Computed values

According to HSE06, Ca3MnBr2Cl6 (C2/m) has a calculated smallest direct gap of 5.43 eV.

At the r²SCAN level, La2CuSbS5 (Cmc21) shows an avg. Bader charge (La) of 1.91 e, an avg. Bader charge (Cu) of 0.44 e, an avg. Bader charge (Sb) of 1.25 e and an avg. Bader charge (S) of -1.10 e.

At the r²SCAN+rVV10 level, BaLa2MnSe5 (I4/mcm) shows a modulus of the lanthanum nuclear quadrupole coupling e²Qq/h of 18.0 MHz, a highest nuclear quadrupole resonance frequency of lanthanum of 3.82 MHz, a Vzz at the Mn nucleus of -2.85 ×10²¹ V/m², an EFG asymmetry parameter η at the Mn site of 0.00, a modulus of the manganese nuclear quadrupole coupling e²Qq/h of 22.7 MHz and a highest nuclear quadrupole resonance frequency of manganese of 6.82 MHz.

According to r²SCAN, NbIrGe (Pnma) has an imaginary dielectric function ε2 (interband only) at 3 eV of 19 and an imaginary dielectric function ε2 (interband only) at 5 eV of 12.